Computed values

thermal ALD of Cu on Cu(111) with an Cu(hfac)(cod) half-cycle followed by an Al(CH3)3 half-cycle, doses: 10 Pa for 2 s then 100 Pa for 10 s, with 5 s purges, cod: 1,5-cyclooctadiene, hfac: hexafluoroacetylacetonate | a mean-field microkinetic model on optB88-vdW//rev-vdW-DF2 (worse than guessing on published processes) (remark: this model missed its lab check; the precursor already loosens a ligand as it lands; the model has no sink for the precursor's carbon, so any that stays limits growth; self-limited growth; not yet steady) | net Cu loading per cycle at T = 100 °C: 0.36 atoms/nm²